First-principles data

1. gaseous HfF4(OMe2), name: (dimethyl ether)tetrafluorohafnium: PBE0-D3(BJ)//ωB97X-D3(BJ) (remark: not checked against measurements) vertical IP 11.53 eV, adiabatic ionisation energy (cation relaxes to weakly associated fragments) 10.12 eV
2. ordered In0.125Al0.875N (Cm), Ru substituting for Al, ordered compound, not a random alloy, Wyckoff site 4b, 4 × N at d_avg = 1.90 Å: HSE06 (remark: less sure for a partly filled d or f shell; the host's gap may be too narrow) transition level ε(2+/+) measured from the VBM 0.81 eV, transition level ε(2+/+) measured down from the CBM 3.74 eV, transition level ε(+/0) measured from the VBM 2.45 eV, transition level ε(+/0) measured down from the CBM 2.10 eV, transition level ε(0/−) measured from the VBM 3.20 eV, transition level ε(0/−) measured down from the CBM 1.35 eV
3. the reaction SiCl3CH2CHCH2* → SiCl2CH2CHCH2* + Cl* on Si-terminated CoSi2(111): rev-vdW-DF2 (remark: this method missed its lab check) reaction barrier measured from the adsorbed reactant 0.95 eV, E_TS relative to the gas-phase reactant 0.29 eV
4. the gas-phase reaction MnCp(CO)2(py) → MnCp(CO)2 + pyridine, py: pyridine: a collision-limit estimate on ωB97M-V//PBE0-D3(BJ) (remark: not checked against measurements; unsure, as CCSD(T) disagrees; a ground state's spin is unsure) log10 k_∞ (s⁻¹), upper bound, 200 °C 7.5, log10 k_∞ (s⁻¹), upper bound, 300 °C 9.8, log10 k_∞ (s⁻¹), upper bound, 400 °C 11.4
5. amorphous SiO2 with 4.1 OH/nm², reaction O-[C3H9Si]* + MoO2Cl2 → O-MoO2Cl* + [C3H9Si]Cl at a full inhibitor layer of (diethylamino)trimethylsilane (bound by SiMe3(NEt2) + H* → SiC3H9* + C4H11N; 2.8 per nm²), less one molecule per cell,, 1.45 nm² supercell: HSE06-D3(BJ)//r2SCAN+rVV10 (remark: not checked against measurements; one patch of a glass that a learned potential made; the slab has a lower form) E_TS relative to the separated reactants 0.97 eV, activation barrier from the adsorbed state 1.60 eV, reaction energy from the separated reactants to the adsorbed products -0.47 eV, ΔE_rxn (separated reactants → separated products) 0.23 eV
6. amorphous Al2O3 with 7.2 OH/nm², reaction O-H* + MoCp2H2 → O-MoH2(C5H5)* + CpH (MoCp2H2 = bis(cyclopentadienyl)dihydridomolybdenum) at a full inhibitor layer of bis(dimethylamino)dimethylsilane (bound by SiMe2(NMe2)2 + H* → SiC4H12N* + C2H7N; 1.8 per nm²), in-plane cell area 1.11 nm², pressure of the gas 10 Pa: transition-state theory on ωB97M-V//r2SCAN+rVV10 (remark: not checked against measurements; one patch of a glass that a learned potential made; the slab has a lower form; with estimated vibrations) common logarithm of the net per-site reaction rate in s⁻¹ at 150 °C, competition from other reactions ignored -25.5, common logarithm of the net per-site reaction rate in s⁻¹ at 250 °C, competition from other reactions ignored -20.8, common logarithm of the net per-site reaction rate in s⁻¹ at 350 °C, competition from other reactions ignored -17.6
7. rutile TiO2 with 1 Al for Ti and 1 interstitial H in 8 formula units, lowest arrangement found, (110) film at -2% biaxial strain, space group P1, the ideal rutile cell's axes a ≤ b: PBEsol on r2SCAN+rVV10 geometries (remark: not checked against measurements) mean Born effective charge Z*_aa of O -2.72 e, average Z*_bb(O) -2.79 e, mean cc component of the Born effective charge tensor of O -3.25 e, mean Born effective charge Z*_aa of H 0.95 e, average Z*_bb(H) 0.57 e, mean cc component of the Born effective charge tensor of H 0.41 e
8. substitutional Zn at a site 1.9 Å below the Pd(100) surface: rev-vdW-DF2 Δz of Zn from the topmost clean-surface atoms (positive outward) -1.91 Å, shift of Zn from its lattice site 0.03 Å, nearest-neighbor Zn–Pd distance 2.70 Å, atoms-in-molecules (AIM) charge of zinc 0.57 e, maximum host-atom displacement 0.03 Å